DFT results

reaction HBr* + O* → OH* + Br* on Mo(110) | rev-vdW-DF2 | transition-state Br–H bond length for the bond being broken 1.51 angstrom | H-O bond length in the transition state (forming bond) 1.94 angstrom | absolute value of the transition-state imaginary frequency, frozen slab 92 cm-1 | net Bader charge of the adsorbate at the transition state -1.11 e | ZPE difference between transition state and initial state 0.00 eV